First-principles data

cubic WIr3 (Pm-3m, #221) by WC → density of states within about 0.4 eV of the Fermi level 0.761 states/eV per atom